- ZnTe, substitutional rhenium impurity at the zinc site (Re(Zn)): HSE06 shortest Re–Zn separation, defect charge -2 2.50 angstrom, displacement of Re from the lattice site in charge state -2 0.39 angstrom